Simulation summary

| Crystal | System | Method | Remark | Result |
|---|---|---|---|---|
| V_O + S near the interface of a-SiO2 on a-InGaZnO4 | 1.3 Å into the a-InGaZnO4 from interface 1 | DFT-HSE06 | one site in one model | total spin moment in charge state +1 1 μB; minimum bond length at the S atom (S–In bond), charge state +1 2.525 angstrom; Q(S) from IAO analysis, charge state +1 -0.21 e; largest Hirshfeld atomic magnetic moment, on S, in charge state +1 0.64 μB |
| H_i at the SiO2/GaN interface for both polarities of GaN | within GaN at 5.0 Å from interface 1, formed by its Ga face (0001) and SiO2, bonding changes from 1 N at charge +1 to 3 Ga at charge -1 | DFT-HSE06 | one site in one model | total spin moment in charge state -1 0.00 μB; minimum bond length at the H atom (H–Ga bond), charge state -1 1.824 angstrom; Q(H) from IAO analysis, charge state -1 -0.24 e |